Computed values

| crystal | space group | case | method | remark | result |
|---|---|---|---|---|---|
| Ta$_2$W$_3$S$_5$Se$_5$ | Cm | - | r2SCAN+D3(BJ)-ATM | - | density of states within about 0.4 eV of the Fermi level 0.223 states/eV per atom |
| Sr$_2$Ag$_4$SnGe$_3$ | C222 | Pb atom occupying an Ag lattice site (Pb$_{\mathrm{Ag}}$) (site 1 of 3), sublattice concentration 1/12 | DFT-PBEsol | doubtful | substitution energy 0.26 eV |
| SrLaAsS | R3m | - | SCAN | doubtful: it includes the strain energy of another functional's geometry | formation energy -2.06 eV/atom |
| (110) Heusler YPd$_2$Sn surface | - | t$_{film}$ = 7.1 Å | DFT-PBEsol | - | surface energy 1.13 J/m2 |
| (11$\bar{2}$0) CaLaPd$_2$As$_2$ surface | P$\bar{3}$m1 | t$_{film}$ = 8.6 Å | DFT-PBEsol | - | surface energy 1.28 J/m2 |
| Sc$_4$Pt$_2$CuZn | - | (11$\bar{2}$0) surface slab, ~9 Å thick ({110} of the parent cubic lattice), outermost Cu replaced by Au | DFT-HSE06 | - | density of states within about 0.2 eV of the Fermi level 0.567 states/eV per atom |
| NaPoSe$_2$ | I4$_1$/amd | neutral Se-on-Na antisite defect (Se$_{\mathrm{Na}}$), 32-atom cell, μ$_i$ = μ$_i$(pure element) | r2SCAN+D3(BJ) | doubtful | formation energy 4.06 eV |
| Ta$_3$V$_2$C$_5$ | C2/m | - | DFT-HSE06 | - | density of states within about 0.2 eV of the Fermi level 0.216 states/eV per atom |
| (010) CsZnAs surface | C2/m | t$_{film}$ = 4.2 Å | LDA+U | - | electron affinity 3.02 eV |
| WMo$_3$P$_6$As$_2$ | Cm | Sn atom occupying a P lattice site (Sn$_{\mathrm{P}}$) (site 2 of 6), sublattice concentration 1/18 | r2SCAN+SOC | doubtful: it includes the strain energy of another functional's geometry | substitution energy 2.34 eV |
| Ni$_3$C (nickel carbide) | R$\bar{3}$c | F atom occupying a C lattice site (F$_{\mathrm{C}}$), sublattice concentration 1/8 | DFT-r2SCAN | doubtful: the average over energy may be far from the value at the Fermi level itself, and can even change the other way | density of states within about 0.4 eV of the Fermi level 0.658 states/eV per atom |
| (11$\bar{2}$0) CoPdNi$_2$ surface | P$\bar{6}$m2 | t$_{film}$ = 3.8 Å | DFT-HSE06 | - | net magnetic moment 1.10 μB/atom |
| (110) MoIr surface | P4/mmm | t$_{film}$ = 3.9 Å | MACE-MPA-0 (machine-learned potential) | - | surface energy 2.90 J/m2 |
| Pd$_7$Ag$_2$ | - | (10$\bar{1}$1) surface slab, ~11 Å thick ({311} of the parent cubic lattice), outermost Ag replaced by Li | DFT-PBEsol | - | density of states within about 0.2 eV of the Fermi level 1.382 states/eV per atom |
| Zr2Pt3Se10 | C2/m | sheet, 1 layer | r2SCAN+D3(BJ) | - | formation energy -0.77 eV/atom |
| Ag$_6$InGa$_8$ | R$\bar{3}$ | neutral Ag vacancy (V$_{\mathrm{Ag}}$), 30 atoms/cell | DFT-PBEsol | - | density of states within about 0.4 eV of the Fermi level 0.299 states/eV per atom |